With r2SCAN meta-GGA, we obtain for orthorhombic Mg3MoN4 (Pmn2_1, No. 31) (T/K = 600) a lattice heat conductivity of 18 W/m·K, an isotopically pure lattice thermal conductivity of 19 W/m·K, a lattice thermal conductivity κ_L for 100 nm grains of 11 W/m·K, a phonon thermal diffusivity of 6.1 mm²/s, a heat capacity at constant volume (C_v) of 2.93 MJ/(m³ K) and an anharmonic phonon line width in % of frequency (heat-capacity-weighted average) of 1.6.
Calculations on trigonal Nd2O2S (P-3m1, No. 164) with r2SCAN meta-GGA yield a maximum polar LO phonon wavenumber of 533 1/cm.
With r2SCAN+rVV10, we obtain for tetragonal GaNaTe2 (I4/mcm, No. 140) a V/N of 28.3 Å3/atom.
Calculations on double perovskite La2LiO6Os with r2SCAN and HSE06 yield an ε_s of 22.9.